Task: estimate the PBEsol result for Ta3Fe3Ni3AlGa2 [No. 44].
Answer: mixing energy relative to TaFeNiAl and TaFeNiGa in the F-43m structure -0.385 meV/atom, νH 0.375, longitudinal sound velocity vl (polycrystalline) 4.997 km s⁻¹, transverse elastic wave velocity in the polycrystal 2.235 km s⁻¹ and Debye temperature (elastic) 320.4 K